DFT results

At the r2SCAN+D3(BJ)-ATM level, Ir₂SbAsSe₂ (space group P2₁, no. 4) (uniaxial strain ∥ [001]: -2.25%, transverse dimensions constant) shows a mean clamped-ion dielectric constant of 15.52 and an isotropically averaged refractive index n(λ → ∞) of 3.939. According to HSE06, SiGe (space group P-6m2) (+3.6% shear strain between [0001] and [11-20]) has a ⟨dNN⟩ of 2.385 angstrom, a minimum distance from Ge to its nearest neighbors of 2.389 angstrom and a d_max from Ge to its first coordination shell of 2.476 angstrom. At the B3LYP level, BaBi₂S₄ (space group R3̄m, no. 166) (using the SrBi₂S₄ cell parameters) shows a computed band gap Eg of 2.05 eV. According to TASK, HgHfCl₆ (space group R3̄, no. 148) (uniaxial strain ∥ [0001]: +4.5%, transverse dimensions constant) has a computed minimum direct band gap of 3.038 eV.